Computed values

compound	space group	method	result
HfTl2I4Cl2	C2/m, no. 12	r²SCAN+rVV10	thallium 6s occupation number per atom 2.0; centre of gravity of the occupied Tl 6s states with respect to the top of the valence band -4.06 eV; thallium 6p occupation number per atom 0.8; hafnium 5d occupation number per atom 2.6; iodine 5p occupation number per atom 5.2; centre of gravity of the occupied I 5p states with respect to the top of the valence band -1.44 eV
Ho2Pt9Ge3	C2/c	r2SCAN	germanium 4p occupation number per atom 2.8; Ge 4p-band center vs. EF (occupied states) -5.04 eV
C26H36N2O6P2	P-1	r²SCAN+rVV10	carbon 2p occupation number per atom 2.9; centre of gravity of the occupied C 2p states with respect to the top of the valence band -4.50 eV; hydrogen 1s occupation number per atom 0.7; centre of gravity of the occupied H 1s states with respect to the top of the valence band -4.96 eV; phosphorus 3p occupation number per atom 1.2; centre of gravity of the occupied P 3p states with respect to the top of the valence band -5.88 eV
Sn2AuPd6	C2/m, no. 12	r2SCAN	tin 5p occupation number per atom 2.6; Sn 5p-band center vs. EF (occupied states) -4.01 eV
Li2Si2O5	Ccc2, no. 37	r2SCAN	silicon 3p occupation number per atom 0.9; centre of gravity of the occupied Si 3p states with respect to the top of the valence band -4.41 eV; oxygen 2p occupation number per atom 5.2; centre of gravity of the occupied O 2p states with respect to the top of the valence band -2.46 eV
SnRuMg2	P6_3/mmc, no. 194	r2SCAN	ruthenium 4d occupation number per atom 8.0; Ru 4d-band center vs. EF (occupied states) -1.73 eV; tin 5s occupation number per atom 1.5; Sn 5s-band center vs. EF (occupied states) -7.79 eV; tin 5p occupation number per atom 3.3; Sn 5p-band center vs. EF (occupied states) -3.06 eV
VCuZn3	C2/m	r2SCAN	vanadium 3d occupation number per atom 4.2; V 3d-band center vs. EF (occupied states) -1.45 eV; copper 3d occupation number per atom 9.8; Cu 3d-band center vs. EF (occupied states) -3.42 eV; zinc 3d occupation number per atom 10; Zn 3d-band center vs. EF (occupied states) -7.74 eV
Fe4WSc	F-43m, no. 216	r2SCAN	scandium 3d occupation number per atom 2.0; Sc 3d-band center vs. EF (occupied states) -2.31 eV; tungsten 5d occupation number per atom 5.0; W 5d-band center vs. EF (occupied states) -2.61 eV; iron 3d occupation number per atom 6.8; Fe 3d-band center vs. EF (occupied states) -2.66 eV
GaPt2Pd4	P1, no. 1	r2SCAN	palladium 4d occupation number per atom 9.3; Pd 4d-band center vs. EF (occupied states) -2.75 eV; platinum 5d occupation number per atom 9.0; Pt 5d-band center vs. EF (occupied states) -3.09 eV; gallium 4s occupation number per atom 1.1; Ga 4s-band center vs. EF (occupied states) -7.23 eV
C3H10N2TeZn	Pbcm, no. 57	r²SCAN+rVV10	nitrogen 2p occupation number per atom 4.1; centre of gravity of the occupied N 2p states with respect to the top of the valence band -6.14 eV; hydrogen 1s occupation number per atom 0.6; centre of gravity of the occupied H 1s states with respect to the top of the valence band -6.32 eV; zinc 3d occupation number per atom 10; centre of gravity of the occupied Zn 3d states with respect to the top of the valence band -5.73 eV
TiO(SO4)·H2O	P212121	r2SCAN	oxygen 2p occupation number per atom 4.9; centre of gravity of the occupied O 2p states with respect to the top of the valence band -2.99 eV
AgNiAs2	P-3m1, no. 164	r2SCAN	arsenic 4p occupation number per atom 3.6; As 4p-band center vs. EF (occupied states) -3.92 eV
Ag3TeSe2	P2_1/m, no. 11	r²SCAN+rVV10	selenium 4p occupation number per atom 4.7; Se 4p-band center vs. EF (occupied states) -2.85 eV
NbSe2	R-3m	r²SCAN+rVV10	niobium 4d occupation number per atom 4.1; selenium 4p occupation number per atom 4.3; Se 4p-band center vs. EF (occupied states) -3.44 eV
Rb2BaSrBr6	P21/c	r²SCAN+rVV10	rubidium 4p occupation number per atom 6.0; centre of gravity of the occupied Rb 4p states with respect to the top of the valence band -8.75 eV; barium 5p occupation number per atom 6.0; centre of gravity of the occupied Ba 5p states with respect to the top of the valence band -10.73 eV; bromine 4p occupation number per atom 5.8; centre of gravity of the occupied Br 4p states with respect to the top of the valence band -0.64 eV
C19H14N2O4	P-1, no. 2	r²SCAN+rVV10	carbon 2p occupation number per atom 2.6; centre of gravity of the occupied C 2p states with respect to the top of the valence band -5.68 eV; hydrogen 1s occupation number per atom 0.6; centre of gravity of the occupied H 1s states with respect to the top of the valence band -6.73 eV; oxygen 2p occupation number per atom 4.4; centre of gravity of the occupied O 2p states with respect to the top of the valence band -4.64 eV